DFT results

| Formula | System | Functional | Remark | Result |
|---|---|---|---|---|
| amorphous SiO2 with 4.1 OH per nm² | reaction RuCpEt(CO)2 → Ru(C5H5)Et(CO)* + CO (RuCpEt(CO)2 = dicarbonyl(cyclopentadienyl)(ethyl)ruthenium) at a full inhibitor layer of bis(dimethylamino)dimethylsilane (bound by SiMe2(NMe2)2 + H* → SiC4H12N* + C2H7N; 2.1 per nm²), less one molecule per cell,, 1.45 nm² cell | rev-vdW-DF2//r2SCAN+rVV10 | not checked against measurements; a product has no bond to the surface, and might desorb; one patch of a glass that a learned potential made; the reference layer relaxed to a lower form; the slab has a lower form | ΔE_rxn (separated reactants → adsorbed products) 1.59 eV; reaction energy between isolated reactants and isolated products 2.03 eV |
| amorphous HfO2 surface bearing 6.7 OH groups per nm² | reaction [C5H7O2]* + HfCpCl3 → Cl* + [C5H7O2]Hf(C5H5)Cl2* (HfCpCl3 = trichloro(cyclopentadienyl)hafnium) at a full inhibitor layer of acetylacetone (enol) (bound by Hacac + OH* → C5H7O2* + H2O; 3.3 per nm²), less one molecule per cell,, 1.19 nm² cell | optB88-vdW//r2SCAN+rVV10 | not checked against measurements; in the adsorbed product the ligand only bridges to the surface; one patch of a glass that a learned potential made | ΔE_rxn (separated reactants → adsorbed products) -0.58 eV |
| clean (110) facet of W | reaction Hf(NMe2)4 → C8H23HfN4* + H* (by C-H scission; Hf(NMe2)4 = tetrakis(dimethylamido)hafnium) at a full inhibitor layer of aniline (bound by aniline → C6H6N* + ½ H2; 2.7 per nm²), 1.48 nm² cell | optB88-vdW//r2SCAN+rVV10 | not checked against measurements; the inhibitors move aside, over an unknown barrier | ΔE_rxn (separated reactants → adsorbed products) -0.64 eV |
| TiN (100), bare | reaction Mo(cht)(CO)3 → C10H7MoO3* + H* (by C-H scission, on the surface's metal atoms; Mo(cht)(CO)3 = tricarbonyl(cycloheptatriene)molybdenum) at a full inhibitor layer of ethanol (bound by EtOH → C2H5O* + ½ H2; 6.7 per nm²), less one molecule per cell,, 1.78 nm² cell | rev-vdW-DF2//r2SCAN+rVV10 | not checked against measurements; a product has no bond to the surface, and might desorb | ΔE_rxn (separated reactants → adsorbed products) 1.06 eV |
| clean (0001) facet of Ru | reaction Ru(tmm)(CO)3 → C7H5O3Ru* + H* (by C-H scission; Ru(tmm)(CO)3 = tricarbonyl(trimethylenemethane)ruthenium) at a full inhibitor layer of pinacolborane (bound by HBpin → BC6H12O2* + ½ H2; 2.5 per nm²), 1.57 nm² cell | rev-vdW-DF2//r2SCAN+rVV10 | not checked against measurements; the inhibitors move aside, over an unknown barrier | ΔE_rxn (separated reactants → adsorbed products) 0.64 eV |
| clean germanium (100) surface with p(2×2) ordering of buckled dimers | reaction PH2(tBu) → PH2* + tBu* (PH2(tBu) = (tert-butyl)phosphine), 1.28 nm² cell | optB88-vdW//r2SCAN+rVV10 | not checked against measurements | ΔE_rxn (separated reactants → adsorbed products) -1.45 eV |
| wurtzite CoO(0001) with 5.7 bridging OH per nm² (a model of cobalt's native oxide) | reaction O-H* + Ru(tmm)(CO)3 → O-Ru(CO)3(tmm·H)* (Ru(tmm)(CO)3 = tricarbonyl(trimethylenemethane)ruthenium) at a full inhibitor layer of ethanol (bound by EtOH + OH* → C2H5O* + H2O; 5.7 per nm²), less one molecule per cell,, 1.40 nm² cell | optB88-vdW//r2SCAN+rVV10 | not checked against measurements; a product has no bond to the surface, and might desorb; a surface atom is drawn up, over an unknown barrier; other bonds change too; this method nearly closes the oxide's gap | ΔE_rxn (separated reactants → adsorbed products) 1.06 eV |
| bare Cu(111) | reaction Si(NCO)4 → Si(NCO)3* + NCO* at a full inhibitor layer of butanethiol (bound by BuSH → C4H9S* + ½ H2; 6.1 per nm²), less one molecule per cell,, 1.48 nm² cell | rev-vdW-DF2//r2SCAN+rVV10 | not checked against measurements | ΔE_rxn (separated reactants → adsorbed products) 1.51 eV |